CaLaAsTe (R3m)
functional: r2SCAN+rVV10 and r2SCAN
highest longitudinal piezoelectric constant e: 0.18 C/m²
largest longitudinal piezoelectric charge coefficient: 2.2 pC/N
max. shear d coefficient: 3.7 pC/N
absolute value of the hydrostatic piezoelectric charge coefficient: 0.1 pC/N
max. longitudinal piezo voltage constant g: 16.4 mV m/N
largest electromechanical coupling k_t²: 0.2 %

Th3Bi4 (I-43d)
functional: r2SCAN+rVV10 and r2SCAN
highest longitudinal piezoelectric constant e: 0.33 C/m²
largest longitudinal piezoelectric charge coefficient: 4.4 pC/N
max. shear d coefficient: 7.6 pC/N
absolute value of the hydrostatic piezoelectric charge coefficient: 0.0 pC/N
max. longitudinal piezo voltage constant g: 12.7 mV m/N
largest electromechanical coupling k_t²: 0.2 %